According to DFT-r2SCAN, TiTa2Al9 [Fmmm] has a N(E) within ~0.4 eV of EF of 0.248 states/eV per atom.
At the DFT (LDA) level, AlTaZrC [P6_3mc, No. 186] shows a N(E) within ~0.4 eV of EF of 0.320 states/eV per atom.
According to LAK, TaZrSi4 [C2/m, No. 12] has a N(E) within ~0.4 eV of EF of 0.359 states/eV per atom.
According to rev-vdW-DF2, W3NbS8 [Cm, No. 8] (-3% uniaxial strain along [010]) has a N(E) within ~0.4 eV of EF of 0.331 states/eV per atom, a strain-induced change in total energy of 11.86 meV per atom and a stress along the uniaxial loading direction (positive for tension) of -7.079 GPa.
At the DFT (LDA) level, Zr3CN2 [C2/m] (C2/m order with 50% unlike pairs) shows a N(E) within ~0.4 eV of EF of 0.295 states/eV per atom.
According to DFT-PBE, Ta4Nb3C7 [R-3m] has a N(E) within ~0.4 eV of EF of 0.338 states/eV per atom.
At the SCAN level, ordered Ta0.5Nb0.5W [C2/m, No. 12] (C2/m order with 44% unlike pairs) shows a N(E) within ~0.4 eV of EF of 0.652 states/eV per atom.
According to DFT (LDA), ordered TlTe0.125S0.375Se0.5 [P3m1, No. 156] (on the lattice of In8TeS3Se4) has a N(E) within ~0.4 eV of EF of 0.115 states/eV per atom.